| Compound | Case | Functional | Remark | Reaction barrier with respect to the adsorbed initial state [eV] | ETS relative to the separated reactants [eV] |
|---|---|---|---|---|---|
| OH-terminated α-cristobalite SiO2(101) with 4.9 OH nm⁻² as single silanols | reaction O-Mg(C5H5)* + N2H4 → O-Mg(NHNH2)* + CpH (co-reactant's ligand exchange; following O-H* + MgCp2 → O-Mg(C5H5)* + CpH; the grafted Mg is bonded to one O and one OH of the surface), 1.63 nm² cell | HSE06-D3(BJ)//r2SCAN+rVV10 with a ωB97M-V cluster correction | r2SCAN+rVV10 missed its lab check on barriers; a lower path may exist | 1.38 | 0.29 |